rhombohedral BPS6Sc2 (R3) was studied in r2SCAN+rVV10, where its ΔE_f equals -1.30 eV per atom. Within r2SCAN+rVV10, monoclinic S4SiTl4 (Cc) is found to have a ΔE_f of -0.63 eV per atom. Within PBE, Zr2O3 (Pnma) is found to have a ΔE_f of -3.02 eV per atom. CsAgCl2 (I-4m2) was studied in HSE06, where its ΔE_f equals -1.35 eV per atom. orthorhombic BBeCo (Pnma) was studied in r2SCAN, where its ΔE_f equals -0.09 eV per atom. trigonal KNaO4S (P-3m1) was studied in r2SCAN, where its ΔE_f equals -1.98 eV per atom. rhombohedral CdS2Sn (R-3m) was studied in r2SCAN, where its ΔE_f equals -0.55 eV per atom. Zr3NbO8 (I-42m) was studied in r2SCAN, where its ΔE_f equals -3.44 eV per atom. monoclinic AgCuO6Se2 (P2_1/c) was studied in r2SCAN, where its ΔE_f equals -0.67 eV per atom. CaSnN2 (R-3m) was studied in r2SCAN, where its ΔE_f equals -0.60 eV per atom. Within r2SCAN, K2RuTaO6 (Fm-3m) is found to have a ΔE_f of -2.16 eV per atom. Within PBE, tetragonal K3TaTe4 (P-42_1c) is found to have a ΔE_f of -0.79 eV per atom. tetragonal FeGeTa4 (P4/mcc) was studied in r2SCAN, where its ΔE_f equals -0.20 eV per atom. Cs4Cu3F8 (I4/mmm) was studied in PBE, where its ΔE_f equals -2.07 eV per atom. tetragonal Ba4F14Xe (I4) was studied in HSE06, where its ΔE_f equals -2.71 eV per atom. ilmenite sodium antimonate (R-3) was studied in PBE, where its ΔE_f equals -1.59 eV per atom. orthorhombic CdFeO3 (Pnma) was studied in r2SCAN, where its ΔE_f equals -1.34 eV per atom. Within r2SCAN, AlB2 (P6/mmm) is found to have a ΔE_f of -0.04 eV per atom. In experiments on it, the formation enthalpy is -0.2313 eV/atom (298 K). cubic GeMnO6Sr2 (Fm-3m) was studied in r2SCAN+U, where its ΔE_f equals -2.52 eV per atom. Within r2SCAN, AlB2-type lutetium diboride (spin polarization neglected) is found to have a ΔE_f of -0.77 eV per atom. LiCoAl2 (P42/mnm) was studied in PBE, where its ΔE_f equals -0.27 eV per atom. tetragonal LaRu2Si2 (I4/mmm) was studied in r2SCAN, where its ΔE_f equals -0.94 eV per atom. Within PBE, orthorhombic Cs2HgSe2 (Pbam) is found to have a ΔE_f of -0.90 eV per atom. Within r2SCAN, Be(BF4)2 (Cc) is found to have a ΔE_f of -3.11 eV per atom.